First-principles data

We ran one-shot HSE06 on r²SCAN+rVV10 orbitals and geometries on a free-standing Hf0.5Zr0.5O2 slab (parent phase: polar orthorhombic Pca21, orientation: (010), cation layers: 5) (polar c axis, layer-by-layer Hf/Zr ordering, no adsorbates) (remark: not checked against measurements; it may have no barrier to the lower form; only metastable) and found that its E_surf (mean of both faces) is 1.84 J/m^2 and its energy difference E − Em (m: bulk monoclinic P21/c phase) is 677.1 meV per cation.

When gaseous Ru(CO)4(NH3) (name: amminetetracarbonylruthenium) is calculated with G0W0@ωB97X-D3(BJ)//ωB97X-D3(BJ) (remark: not checked against measurements), the BE of occupied level 7 (levels counted from the highest, degeneracies grouped) is 18.4 eV, the BE of occupied level 8 (levels counted from the highest, degeneracies grouped) is 18.5 eV, the BE of occupied level 9 (levels counted from the highest, degeneracies grouped) is 29.6 eV and the BE of occupied level 10 (levels counted from the highest, degeneracies grouped) is 34.1 eV.

When diffusion of the pair of substitutional Ti and a vacancy on Si sites along the (112)[1-10] symmetric tilt grain boundary in C11b WSi2 is calculated with RPBE (remark: not checked against measurements), the segregation energy of the defect from the WSi2 lattice interior (negative = trapped at the boundary) is -1.92 eV.

When a Zn atom (bonded to 4 O at 1.96 to 2.15 Å) in amorphous Ga-Zn oxide (Ga:Zn = 1:5) (defect-free, quenched sample 7) is calculated with r2SCAN (remark: such values missed their lab check; a learned potential made the glass), the C_Q (e²qQ/h) of ⁶⁷Zn is -15.3 MHz and the asymmetry parameter η of the electric field gradient tensor is 0.38.

When an adsorbed Pt 4-mer on O-modified W(110) (2×1 adlayer, θ = 1/2, threefold-coordinated sites) is calculated with r²SCAN+rVV10 (remark: this method missed its lab check; reactions weren't searched for, so a lower one may exist), the energy of the surface-bond-breaking configuration relative to the lowest-energy intact configuration is -2.06 eV.

When a near-interface Ge vacancy, SiO2 on relaxed (001) Si0.25Ge0.75 (d = 6.1 Å into Si0.25Ge0.75, interface 2, 3 Ge + 1 Si neighbours bonded to the site, EF at VBM of Si0.25Ge0.75, Ge reference) is calculated with HISS (remark: one site in one model; not checked against measurements), the formation energy of the defect with charge q = 0 is 4.19 eV, the formation energy of the defect with charge q = -1 is 4.51 eV, the formation energy of the defect with charge q = -3 is 6.48 eV and the formation energy of the defect with charge q = -4 is 7.88 eV.

We ran r²SCAN+rVV10 on a bilayer of GaSe-type Ga2SeTe (Te-Ga-Ga-Se from the bottom) on GaSe-type Ga2SeTe (Se-Ga-Ga-Te from the bottom) midway between AbbA BccB and AbbA CaaC stacking (bottom-up stacking notation, uppercase anions) (remark: not checked against measurements) and found that its sliding energy measured from the AbbA BccB registry is 15.25 meV per unit cell and its vertical separation between the closest atomic planes of neighboring layers is 3.730 Å.

We ran PBEsol on perovskite BaTiO3 with 2 La for Ba and 2 Ga for Ti in 8 formula units (one quasi-random cell, stress-free, space group Cm) (remark: not checked against measurements) and found that its softest optical mode frequency at Γ (40 atoms per cell, LO-TO splitting not included) is 65 1/cm and its highest optic-mode wavenumber at the Brillouin-zone centre (cell of 40 atoms, LO–TO splitting omitted) is 782 1/cm.

When (010)-oriented α-MoO3 with 1.5 HBr/nm² adsorbed on a previously adsorbate-free surface (surface unit cell of 1.29 nm²) is calculated with r²SCAN+rVV10 (remark: the slab may be too thin), the change in the vacuum level from the unmodified surface, with potentials aligned deep in the slab is -0.02 eV.

We ran r²SCAN+rVV10 on cation-codoped polar orthorhombic Hf0.5Zr0.5O2 containing Sr (3.12% of cation sites) and W (3.12% of cation sites) (fully relaxed Hf15Zr15SrWO64 supercell, one special quasi-random structure) and found that its ρ is 8.204 g cm⁻³ and its effective polar phonon wavenumber is 299 1/cm.

We ran HSE06 on Au_Al in aluminium nitride (AlN) (charge q = +2, electron spin 1, symmetry ≈ C_3v) and found that its total spin population on the Al atoms is 0.04 electrons, its total spin population on the Au atoms is 0.41 electrons and its total spin population on the N atoms is 1.55 electrons.

When rock salt-type AlN:Mg,Ge (8.33% Mg, 8.33% Ge, relative to all cations) (fully relaxed Al40Mg4Ge4N48 supercell, one special quasi-random structure) is calculated with r²SCAN+rVV10, the unit-cell volume per cation site is 16.80 Å3.

When the Ge_La–Al_La complex in hexagonal lanthanum sesquioxide (charge 0, spin 1/2, about C1 symmetry, nucleus: O with 1 Ge at 1.83 Å, 1 Al at 1.86 Å and 2 La at 2.63 to 2.64 Å, 1.83 Å from the atom with the most spin) is calculated with HSE06 (remark: this charge is never the stable one), the ¹⁷O HFC principal value Aii (lowest in magnitude) is -47.7 MHz, the ¹⁷O HFC principal value Aii (second largest in magnitude) is -47.7 MHz, the ¹⁷O HFC principal value Aii (greatest in magnitude) is -86.3 MHz and the core contribution to the ¹⁷O Fermi contact term is 9.60 MHz.

When a surface Pt atom (bonded to H and 9 Pt; 0.1 Å above the adsorbate-free surface's top heavy atom) beside reacted AsH3 (split into As (on Pt) and 3 × H (on Pt)) on adsorbate-free Pt (111) facet (0.94 nm⁻² coverage) is calculated with RPBE ΔSCF on r²SCAN+rVV10 geometries (remark: its lab check passed, but had no case like this; other products may be lower), the Pt 4f7/2 core-level binding energy (CLBE, Fermi-level reference, aligned to one measured peak) is 71.56 eV and the XPS chemical shift of Pt 4f7/2 from the substrate component is 0.50 eV.

When the Ga vacancy-H complex in the near-interface region of Si3N4 on polar faces of Al0.25Ga0.75N (within Al0.25Ga0.75N at 3.2 Å from interface 1, formed by Si3N4 and the metal-polar (0001) surface of Al0.25Ga0.75N) is calculated with HISS (remark: one site in one model; a broken-symmetry spin state; not checked against measurements), the energy gain on capture of a free H atom (positive if bound) without change of the charge state +1 is 4.81 eV.

We ran PBEsol on the band of the Si-H stretch of SiH bonded to three Si (one mode per cell) beside the reacting site before the step SnH4(g) → SnH3* + H* (at two bonded surface atoms (bare Si and bare Si)) on Si(110) slab with H atoms on the remaining surface sites (1.3 nm² supercell) and found that its harmonic wavenumber is 2079 1/cm.